m-HfO2(001), bare and reconstructed, then with O replaced by 2 F at 2.8 per nm², recoil ejection of HfF3 from the surface, E_kick = 30.52 eV away from the surface along its normal, on HfF3 as a whole incl. bridging ligands, single run, 4 Hf-O and 3 F-Hf anchoring bonds, Hf 1.60 Å below the topmost atom, 1.06 nm² cell, 0 K by r²SCAN molecular dynamics => magnetic moment within the HfF3's atomic spheres (at 227.13 fs) 0.00 μB, magnetic moment within the HfF3's atomic spheres (at 260.18 fs) 0.30 μB